[r2SCAN+SOC] HfTa4C5 (I4/m), (110) surface, 10.0 Å film: density of electronic states g(E) within roughly 0.2 eV on either side of the Fermi level = 0.340 states/eV per atom
[DD-r2SCANH] MgCdZn2Se4 (Pmm2): computed largest gap near EF = 2.813 eV, computed highest occupied to lowest unoccupied eigenvalue gap = 2.813 eV
[PET-OMat-S (machine-learned potential)] Ca5InSi2 (Fmmm, #69), neutral In on the Si site (In_Si), supercell size: 32 atoms, reference: pure elements: defect formation energy = 0.64 eV
[DD-r2SCANH] MgCd2S3 (P3m1, #156), N substituting for S (N_S) (site 1 of 6), substituted fraction x = 1/18 (remark: doubtful): net spin magnetic moment per cell = 0.499 Bohr magnetons, maximum spin magnetic moment on a single atom = 0.201 Bohr magnetons
[TM] HfSeTe (C2/m, #12), P substituting for Se (P_Se), substituted fraction x = 1/12: density of electronic states g(E) within roughly 0.4 eV on either side of the Fermi level = 0.174 states/eV per atom
[r2SCAN+SOC] Ti3TaMo8 (Immm, #71), (001) face, t_film = 9.5 Å (remark: doubtful: it includes the strain energy of another functional's geometry): E_surf = 3.77 J m-2
[BEEF-vdW] HgIrCl6 (C2): density of electronic states g(E) within roughly 0.2 eV on either side of the Fermi level = 0.730 states/eV per atom, DOS spin polarization near EF = -49.08 %, maximum spin magnetic moment on a single atom = 0.490 Bohr magnetons
[DFT-r2SCAN] Cu3AsS4 (P-43m, #215), Ge substituting for S (Ge_S), substituted fraction x = 1/16 (remark: doubtful: the average over energy may be far from the value at the Fermi level itself, and can even change the other way): density of electronic states g(E) within roughly 0.4 eV on either side of the Fermi level = 0.363 states/eV per atom
[DFT-HSE06] LiSO3F (C2/m): computed Eg = 8.15 eV
[DFT-HSE06] MgNiN (P4/mmm, #123), (110) face, t_film = 6.6 Å (remark: doubtful): electron work function = 4.02 eV
[DFT-r2SCAN] Ti2Ga (Cmcm), Hf substituting for Ti (next to 6 Ga and 6 Ti), 6.25% Hf: a-axis length = 3.058 Å, b-axis length = 14.01 Å, lattice constant c = 4.569 Å, average bond length at the dopant site (12 nearest neighbors) = 2.917 Å, volumetric strain based on volume per atom = 1.331 %
[DFT-HSE06] L12 MgPt3, neutral Pt on the Mg site (Pt_Mg), 32-atom cell, Pt-rich growth conditions (remark: doubtful: it includes the strain energy of another functional's geometry): defect formation energy = -0.06 eV
[PET-OMat-S (machine-learned potential)] WPt5 (R32, #155), neutral Pt monovacancy (V_Pt) (next to 9 Pt and 3 W), 24-atom cell, W-rich growth conditions: defect formation energy = 1.06 eV
[DFT-r2SCAN] Cs2PdTe2 (Immm, #71), (010) face, t_film = 8.2 Å: electron affinity = 2.73 eV
[DFT-r2SCAN] Au7AgIn2Sb2 (C2/m), Ge substituting for Sb, 1 in 4: density of electronic states g(E) within roughly 0.4 eV on either side of the Fermi level = 0.386 states/eV per atom
[DFT-r2SCAN] Ta2MoN3 (Pmc21, #26), neutral N monovacancy (V_N) (next to 2 Mo and 3 Ta), supercell size: 24 atoms, reference: pure elements: defect formation energy = 2.06 eV
[rev-vdW-DF2] Zr4Pt8S12AsSe11 (P3m1, #156): density of electronic states g(E) within roughly 0.4 eV on either side of the Fermi level = 0.161 states/eV per atom
[r2SCAN+D3(BJ)] YAg8 (I4/mmm, #139), (110) face, t_film = 18.6 Å (remark: doubtful: it includes the strain energy of another functional's geometry): E_surf = 1.27 J m-2
[MACE-MPA-0 (machine-learned potential)] Hf5ZrO6 (P-6, #174): Voigt–Reuss–Hill shear modulus = 48.14 GPa, E_Hill = 131.8 GPa, largest normal-mode wavenumber at the simulation cell's Brillouin-zone center = 476.5 cm-1, mixing enthalpy with respect to P-62m ZrO and P-62m HfO = -0.267 meV per atom, isotropic Poisson ratio (VRH) = 0.369, isotropic aggregate VP = 4.457 km s⁻¹
[DFT-r2SCAN] K4BeAs2 (R-3m, #166), Te substituting for As (Te_As), substituted fraction x = 1/8: substitutional energy = 0.15 eV
[vdW-DF-C09] Nb2MoNi (P4/mmm, #123), (110) face, t_film = 4.5 Å (remark: doubtful: it includes the strain energy of another functional's geometry): E_surf = 2.69 J m-2
[DFT-PBEsol] PdPt2Si2 (P4/mbm, #127): density of electronic states g(E) within roughly 0.4 eV on either side of the Fermi level = 0.175 states/eV per atom, Voigt–Reuss–Hill shear modulus = 45.29 GPa, E_Hill = 127.0 GPa, elastic constant C11 = 271.1 GPa, elastic constant C12 = 191.8 GPa, elastic constant C13 = 193.4 GPa
[DFT-PBEsol] TiRu5Si4 (P4/mmm, #123), (101) face, t_film = 5.8 Å: electron work function = 4.45 eV
[DFT-r2SCAN] Sc3P2 (Pnma, #62): density of electronic states g(E) within roughly 0.4 eV on either side of the Fermi level = 0.675 states/eV per atom